DFT results

bare NiAl(110) surface, recoil ejection of Al from the surface, kick along the outward normal to the Al atom, which has 6 Al-Ni and 4 Al-Al bonds to the surface and is outermost, 0.92 nm² cell at 0 K, one trajectory after a recoil of 6.623 eV by r2SCAN molecular dynamics => strongest attractive force pulling the aluminum atom back towards the surface 2.17 eV/Å, height of the Al atom above its initial position when the force peaks 1.34 Å, angle between the flight direction and the surface normal as the Al comes clear 0 °, lateral KE of the ejected Al as it comes clear 0.00 eV, substrate kinetic energy as the aluminum atom escapes from the surface 0.06 eV, largest slab-atom displacement at the moment the ejected Al comes clear 0.08 Å